First-principles data

Within transition-state theory on CCSD(T)//PBE0-D3(BJ), the gas-phase reaction SnH3(NiPr2) → SnH2 + HNiPr2 (remark: not checked against measurements) is found to have a log10(k∞/s⁻¹) at 200 °C of -6.4, a log10(k∞/s⁻¹) at 300 °C of -2.9 and a log10(k∞/s⁻¹) at 400 °C of -0.5.
Within r²SCAN+rVV10, free-standing 2H-MoS2 monolayer with O replacing one S atom and a neighbouring S atom missing from the same plane (remark: such values missed their lab check) is found to have a donor level (1+/0) above E_v of -0.19 eV, a donor level (1+/0) below E_c of 1.96 eV, a (+1/0) transition level referenced to vacuum of -6.35 eV, an acceptor level (0/1-) above E_v of 1.56 eV, an acceptor level (0/1-) below E_c of 0.21 eV and a (0/-1) transition level referenced to vacuum of -4.60 eV.
The band of the Ga-O stretch of OH bonded to Ga (the highest in wavenumber of 3 such; 4 modes per cell) on hydroxylated β-Ga2O3(010), with 5.8 terminal OH and 5.8 bridging OH per nm² (1.4 nm² cell) was studied in r²SCAN+rVV10 (remark: such values missed their lab check in r2SCAN+rVV10; noisy force constants), where its intensity-weighted band center in the harmonic approximation equals 658 cm^-1 and its harmonic frequency with H replaced by D equals 646 cm^-1.
Within transition-state theory on optB88-vdW//r²SCAN+rVV10, the reaction Hf(NMe2)4 → Hf(NMe2)3* + NMe2* (Hf(NMe2)4 = tetrakis(dimethylamido)hafnium) at a full inhibitor layer of butanethiol (bound by BuSH → C4H9S* + ½ H2; 5.9 per nm²), less one molecule per cell, on clean Mo(110) surface (1.54 nm² slab cell, gas phase at 10 Pa) (remark: not checked against measurements; a surface atom is drawn up, over an unknown barrier; from a constrained structure, not a true saddle; with estimated vibrations) is found to have a log10 of the forward rate constant from the adsorbed state (s⁻¹) at 250 °C of -49.9.
an isolated pair of neutral Si and Hg atoms (lowest electronic state found, relative to the separate atoms) was studied in scalar-relativistic r²SCAN (remark: not checked against measurements), where its interaction energy ΔE_int at 2 Å equals 0.543 eV, its interaction energy ΔE_int at 2.2 Å equals -0.477 eV and its interaction energy ΔE_int at 2.4 Å equals -0.772 eV.
The reaction C2H5S2* + H* → ethanedithiol at a full inhibitor layer of 1,2-ethanedithiol (bound by ethanedithiol + OH* → C2H5S2* + H2O; 2.7 per nm²) on amorphous Al2O3 surface bearing 7.2 OH groups per nm² (surface cell area 1.11 nm²) was studied in transition-state theory on optB88-vdW//r²SCAN+rVV10 (remark: r2SCAN+rVV10 missed its lab check on layers' densities and losses; one patch of a glass that a learned potential made; the reference surface relaxed to a lower form; the slab has a lower form), where its Arrhenius E_a of the forward reaction at 250 °C equals 0.14 eV, its log10 of the first-order rate constant of the forward reaction in s⁻¹ at 250 °C equals 11.8, its common logarithm of the rate coefficient for the reverse process (per second) at 250 °C equals 9.3, its E_a for desorption of the gaseous product (Arrhenius, 250 °C) equals 1.15 eV and its log10 of the rate coefficient for desorption of the gaseous product in s⁻¹ at 250 °C equals 6.5.
Within HSE06 hybrid DFT, Cl(F) in rutile magnesium fluoride (remark: the host's gap may be too narrow) is found to have a donor level (1+/0) above E_v of 1.45 eV and a donor level (1+/0) below E_c of 8.01 eV.
tantalum (Im-3m, cubic) (under negative hydrostatic pressure) was studied in r2SCAN meta-GGA (remark: past the first instability in r2SCAN), where its min. phonon freq. (8% avg. linear strain, small-supercell q-points, excl. Γ acoustic modes, imaginary if < 0) equals -1.77 THz and its min. phonon freq. (14% avg. linear strain, small-supercell q-points, excl. Γ acoustic modes, imaginary if < 0) equals -3.08 THz.